First-principles data

r2SCAN+U shifted to the HSE06 gap gives Ba6Ni7F26 in Immm a RI at 589 nm (along a) of 1.58, a refractive index n along [010] at λ = 589 nm of 1.57 and a refractive index along the c axis at 589 nm of 1.57.
r2SCAN+rVV10 shifted to the HSE06 gap predicts that C₁₅H₁₀BrClO₃S in P1̄ has an index of refraction at 589 nm along a principal axis tilted 32° from a of 1.73, a refractive index for 589 nm light polarised at an angle of 20° to the b-axis of 1.90 and a refractive index n for 589 nm light polarised at 4° to the c axis of 2.03.
r2SCAN shifted to the HSE06 gap + spin-orbit coupling gives TlBi₂Cl₇ in P1̄ a refractive index at 589 nm nearly parallel to a* of 2.26, a refractive index for 589 nm light polarised at an angle of 5° to the b-axis of 2.29 and a refractive index at 589 nm for light polarized nearly perpendicular to the ab plane of 2.30.
r2SCAN+U shifted to the HSE06 gap predicts that RaSrMn2O6 in P63/mmc has an ordinary refractive index at 589 nm of 2.39 and a refractive index along the c axis at 589 nm of 2.52.
r2SCAN+rVV10 shifted to the HSE06 gap gives C₄H₃BrO₄ in P1̄ a refractive index for 589 nm light polarised at an angle of 41° to the b-axis of 1.53, a refractive index n for 589 nm light polarised at 26° to the c axis of 1.85 and a refractive index for 589 nm light polarised at an angle of 56° to the b-axis of 2.02.
r2SCAN+U shifted to the HSE06 gap predicts that YNiPuO6 in P-31c has an ordinary refractive index at 589 nm of 2.56 and a refractive index along the c axis at 589 nm of 2.38.
r2SCAN shifted to the HSE06 gap gives La4As2O3S6 in Iba2 a RI at 589 nm (along a) of 2.44, a refractive index n along [010] at λ = 589 nm of 2.44 and a refractive index along the c axis at 589 nm of 2.49.
r2SCAN shifted to the HSE06 gap predicts that InGeO3 in P-31m has an ordinary refractive index at 589 nm of 1.92 and a refractive index along the c axis at 589 nm of 2.03.
r2SCAN+rVV10 shifted to the HSE06 gap gives Rb₃LiU₃S₈ in R3̄m an ordinary refractive index at 589 nm of 2.88 and a refractive index along the c axis at 589 nm of 2.05.
r2SCAN+rVV10 shifted to the HSE06 gap gives Cs₄NaCuO₂Se in P4/mmm an ordinary refractive index at 589 nm of 1.93 and a refractive index along the c axis at 589 nm of 1.94.
r2SCAN shifted to the HSE06 gap predicts that thenardite-type silver sulfate has a RI at 589 nm (along a) of 1.84, a refractive index n along [010] at λ = 589 nm of 1.82 and a refractive index along the c axis at 589 nm of 1.81. Experiment gives it a refractive index of 1.758.
r2SCAN+rVV10 shifted to the HSE06 gap predicts that TlLaTeS in R-3m has an ordinary refractive index at 589 nm of 3.31 and a refractive index along the c axis at 589 nm of 3.56.